DFT results

At the r²SCAN level, La6CuAl (I4/mmm) shows an imaginary dielectric function ε_2 (interband only) at 3 eV of 9.6 and an imaginary dielectric function ε_2 (interband only) at 5 eV of 3.8.
At the r2SCAN+rVV10 level, monoclinic Mg2Cs2Po3 (C2/m, No. 12) shows an electron DOS mass m_de of 0.19 m_0, a 300 K effective density of conduction-band states N_C of 2.1e+18 cm⁻³, an energy separation to the next conduction band of 1.00 eV, an effective mass (holes) of 1.1 m_0, a density of states effective mass of holes of 1.9 m_0 and a N_V (300 K) of 6.5e+19 cm⁻³.
At the r2SCAN+rVV10 level, orthorhombic SnIn2As3 (Imm2, No. 44) shows an average Bader charge of In of 0.80 e, an average Bader charge of Sn of 0.71 e and an average Bader charge of As of -0.77 e.
According to r2SCAN+rVV10 shifted to the HSE06 gap, K3InBr4 (I4/mmm) has a static index of refraction (electronic only) of 1.85, an optical permittivity ε_opt of 3.43, a n at 589 nm of 1.95, a long-wavelength birefringence of 0.073, a birefringence at 589 nm of 0.129 and an Abbe's number of 9.4.
At the r²SCAN level, the 119Sn Mössbauer effect in tetragonal SnZnTi2 (I4/mmm, No. 139) shows a Sn Mössbauer shift δ (w.r.t. CaSnO3 or SnO2) of 1.57 mm/s, a quadrupole splitting (QS) at the Sn site of 1.05 mm/s, an electric field gradient V_zz at Sn of -12.7 ×10²¹ V/m² and a η_Q(Sn) of 0.00.
At the r²SCAN level, monoclinic Zn2Pt4Hf3 (C2/m, No. 12) shows a L* of 75, a CIE a* of 3, a yellowness (b*) of 6 and a chroma in the CIE L*a*b* colour space of 7.
At the r2SCAN+rVV10 shifted to the HSE06 gap level, monoclinic BiN3O9 (P21/c, No. 14) shows an optical absorption edge at 1 μm⁻¹ (direct transitions only) of 5.13 eV, a calculated E_onset − E_g of 0.01 eV, an optical absorption edge at 10 μm⁻¹ (direct transitions only) of 5.32 eV, a coefficient of direct absorption for 589 nm light of 0.00 per μm and an ideal solar conversion efficiency of a 0.5 micron thick PV cell without phonon-assisted absorption of 0.0 %.
According to r²SCAN, YFe2Al2C (P4/mmm) has an unscreened Drude ħω_p of 3.08 eV, a lowest plasmon energy of 16.18 eV, an α_s (opaque sample) of 48 %, a T_lum (film thickness 10 nm) of 34 % and an average interband ε₂ between 800 and 2500 nm of 32.
At the r²SCAN level, orthorhombic Al2Au2Cu (Pmmn, No. 59) shows a hyperbolic window width of 0.00 eV and an average interband ε₂ between 800 and 2500 nm of 27.
At the r²SCAN level, hexagonal InZn2Sr3Ba3 (P-62m, No. 189) shows a saturation magnetization of 0.023 T and a degree of spin polarisation at the Fermi energy of -25 %.
According to r²SCAN, monoclinic GaZn2AsO6 (C2/c, No. 15) has a m_h at 13° to the (100) plane normal of 1.6 m_0, a m_h* (13° from c) of 9.7 m_0 and a m*_h,b of 10 m_0.
At the r2SCAN+U level, monoclinic NiLa2TlO6 (P21/c, No. 14) shows a ⟨V_Bader⟩(Tl) of 14.7 Å³, a ⟨V_Bader⟩(La) of 18.1 Å³, a ⟨V_Bader⟩(Ni) of 7.8 Å³ and a ⟨V_Bader⟩(O) of 12.6 Å³.
At the r2SCAN+rVV10 level, monoclinic K3SbBr6 (P21/c, No. 14) shows a CBM effective mass of 2.00 m_0.
At the r²SCAN level, trigonal V2MgAg2BaO8 (P-3, No. 147) shows a second-order elastic constant C11 of 159 GPa, a second-order elastic constant C12 of 84.7 GPa, a second-order elastic constant C13 of 59.5 GPa, a second-order elastic constant C33 of 122 GPa, a second-order elastic constant C44 of 34.9 GPa and a second-order elastic constant C14 of -6.0 GPa.
According to r2SCAN+rVV10, tetragonal Cu2LaSb2O4S2 (I4/mmm, No. 139) has a V/N of 15.8 Å³ per atom.
At the r²SCAN level, hexagonal Sn2GaLa6 (P-62m, No. 189) shows a total spin magnetic moment with spin-orbit coupling of 4.99 μB per formula unit.
At the r²SCAN level, monoclinic Cu4Mg7La3 (C2/m, No. 12) shows an average Bader charge of La of 1.15 e, an average Bader charge of Mg of 1.04 e and an average Bader charge of Cu of -2.69 e.
According to r2SCAN with spin–orbit coupling, orthorhombic PbRb3Cl5 (Pnma, No. 62) has a spin splitting ΔE_VB of 0.00 meV, a VB spin-splitting coefficient α of 0.00 eV Å, a spin-orbit-induced spin splitting in the conduction band of 0.00 meV and a SOC-induced spin-splitting parameter α (conduction band) of 0.00 eV Å.
According to r²SCAN, rhombohedral Zn2IrMg4 (R-3m, No. 166) has an electronic DOS at the Fermi energy of 0.24 per eV per atom.
According to r2SCAN+rVV10, monoclinic chlorobenzoic acid (P21, No. 4) has a second-order elastic constant C46 of -0.6 GPa.
At the r2SCAN+U level, trigonal CrErTeO6 (P-31c, No. 163) shows an electric field gradient V_zz at Cr of 0.87 ×10²¹ V/m², a η_Q(Cr) of 0.02, a Cr quadrupolar coupling constant C_Q (absolute value) of 3.14 MHz, a Cr NQR frequency ν_NQR (highest line) of 1.57 MHz, an electric field gradient V_zz at Te of 3.07 ×10²¹ V/m² and a η_Q(Te) of 0.03.
According to r²SCAN, GdPS (Pnma) has a m*_h,b of 1.8 m_0, a hole effective mass along the a axis of 1.8 m_0 and a hole eff. mass (c direction) of 2.4 m_0.
According to r²SCAN, monoclinic Sc6AsN2S3 (C2/m, No. 12) has an imaginary dielectric function ε_2 (interband only) at 0.5 eV of 29, an imaginary dielectric function ε_2 (interband only) at 0.75 eV of 36, an imaginary dielectric function ε_2 (interband only) at 1 eV of 13, an imaginary dielectric function ε_2 (interband only) at 1.25 eV of 8.2, an imaginary dielectric function ε_2 (interband only) at 1.5 eV of 6.9 and an imaginary dielectric function ε_2 (interband only) at 2 eV of 5.4.
According to r2SCAN+rVV10, BiAuS2 (P1) has a distance between the nearest gold and sulfur atoms of 2.28 Å and a distance between the nearest bismuth and sulfur atoms of 2.60 Å.
At the r²SCAN level, Sr2CaMg (I4/mmm) shows a shear modulus of 9.3 GPa, an elastic modulus (E) of 23.5 GPa, a Poisson ratio (ν) of 0.26, a ρ of 2.28 g/cm^3, an incompressibility K of 16.5 GPa and a Ranganathan–Ostoja-Starzewski anisotropy index of 1.1.
At the r2SCAN+rVV10 level, monoclinic NpPb2K3S6 (C2/m, No. 12) shows an electron effective mass along the a axis of 5.8 m_0, a m_e* along b of 26 m_0 and an effective mass of electrons along the ab-plane normal of 32 m_0.
According to r²SCAN, orthorhombic Zr2MgN3 (Pnma, No. 62) has a ⟨V_Bader⟩(Mg) of 4.8 Å³, a ⟨V_Bader⟩(Zr) of 11.0 Å³ and a ⟨V_Bader⟩(N) of 14.2 Å³.
At the r²SCAN level, cubic GaIrFeTi (F-43m, No. 216) shows a formation energy relative to the convex hull of 46 meV atom⁻¹, a cohesive energy per atom of 5.43 eV per atom, a ρ of 11.43 g/cm^3 and a DFT+SOC formation energy of -0.596 eV per atom.
At the r²SCAN level, CaNi2Zn2 (I4/mmm) shows a calculated energy band gap of 0.00 eV.
At the r2SCAN+rVV10 level, orthorhombic UCuFrS3 (Cmcm, No. 63) shows a centroid of the occupied S 3p PDOS (E_F = 0) of -3.74 eV.
According to r²SCAN, tetragonal CuCoLa2C (P4/mmm, No. 123) has a bulk elastic modulus of 85 GPa.
At the r²SCAN level, Rb3NpF6 (C2) shows a saturation magnetization of 0.21 T.